Simulation summary

With r²SCAN+U, we obtain for RbFeO2 in I-42d a D_calc of 4.24 g/cm3 and a ΔE vs. competing phases of 5 meV per atom.
Calculations on V2CoB2H in P4/mbm with r2SCAN meta-GGA yield a largest atomic magnetic moment of 0.60 Bohr magnetons, a saturation magnetisation μ_0M_s of 0.41 T, a magnitude of the spin polarization at the Fermi level of 21 % and an energy of the lowest non-ferromagnetic order relative to the ferromagnetic state of 24 meV per magnetic atom.
Calculations on orthorhombic Cu2BaS2 with GGA-PBE yield a net magnetization of 0.00 Bohr magnetons per atom.
Calculations on monoclinic P2H3I3 in No. 8 with rev-vdW-DF2 yield a V/N of 24.7 Å³ per atom.